According to LAK on r2SCAN geometries, R-3c α-Ga2O3 with 1.04% Cl_O (Cl concentration 6.5×10²⁰ cm⁻³) (periodic array of neutral dopants, at the undoped r2SCAN lattice, no spin-orbit coupling) (remark: the same calculation in HSE06 missed its lab check) has an optical effective mass for the same electron doping modeled by a rigid Fermi-level shift in the undoped host of 0.377 m_0 and a bare plasma frequency ωp of the pristine host under rigid-band n-type doping to the same carrier density of 1.54 eV.

At the LAK on r2SCAN geometries level, BAs (F-43m) with C on 6.25% of the B sites (2.3×10²¹ cm⁻³) (periodic array of neutral dopants, at the undoped r2SCAN lattice, no spin-orbit coupling) (remark: the same calculation in HSE06 missed its lab check) shows an optical effective mass for the same electron doping modeled by a rigid Fermi-level shift in the undoped host of 0.419 m_0 and a bare plasma frequency ωp of the pristine host under rigid-band n-type doping to the same carrier density of 2.74 eV.

At the r²SCAN level, heavily sulfur-doped BAs (F-43m, 1.1×10²¹ dopant atoms/cm³ on 3.12% of the arsenic sites) (periodic array of neutral dopants, at the undoped r2SCAN lattice, no spin-orbit coupling) (remark: the same calculation in HSE06 missed its lab check) shows an optical effective mass for the same electron doping modeled by a rigid Fermi-level shift in the undoped host of 0.373 m_0 and a bare plasma frequency ωp of the pristine host under rigid-band n-type doping to the same carrier density of 2.06 eV.

At the r²SCAN level, Si (Fd-3m) with Be on 1.56% of the Si sites (7.7×10²⁰ cm⁻³) (periodic array of neutral dopants, at the undoped r2SCAN lattice, no spin-orbit coupling) (remark: the same calculation in HSE06 missed its lab check) shows a hole optical mass from rigid-band filling of the pure host to the same carrier concentration of 0.393 m_0 and a rigid-band unscreened plasma energy of the pristine host at equal hole density of 2.33 eV.

At the HSE06 on r2SCAN geometries level, cubic BN (F-43m) with a 6.25% O fraction on the N sublattice (5.3×10²¹ cm⁻³) (periodic array of neutral dopants, at the undoped r2SCAN lattice, no spin-orbit coupling) (remark: this method missed its lab check) shows an optical effective mass for the same electron doping modeled by a rigid Fermi-level shift in the undoped host of 0.468 m_0 and a bare plasma frequency ωp of the pristine host under rigid-band n-type doping to the same carrier density of 3.96 eV.

According to r²SCAN, heavily sulfur-doped GaP (F-43m, 1.5×10²¹ dopant atoms/cm³ on 6.25% of the phosphorus sites) (periodic array of neutral dopants, at the undoped r2SCAN lattice, no spin-orbit coupling) (remark: the same calculation in HSE06 missed its lab check; the sampled k-points may miss some valleys) has a conductivity effective mass of the undoped host with an equal electron concentration in jellium of 0.401 m_0 and an unscreened plasma energy Ep of the undoped host with an equal conduction-electron density on a uniform positive background of 2.30 eV.

According to HSE06 on r2SCAN+rVV10 geometries, 2H-phase MoTe2 (P63/mmc) with 4.17% Nb-for-Mo substitution (dopant concentration 5.4×10²⁰ cm⁻³) (bulk layered crystal, periodic array of neutral dopants, at the undoped r2SCAN+rVV10 lattice, no spin-orbit coupling) (remark: this method missed its lab check; the sampled k-points may miss some valleys) has an optical effective mass m*_opt of the dopant-free host with as many holes and a uniform neutralizing background of 1.09 m_0 and a bare plasma energy of the undoped host with the same number of holes in jellium of 0.828 eV.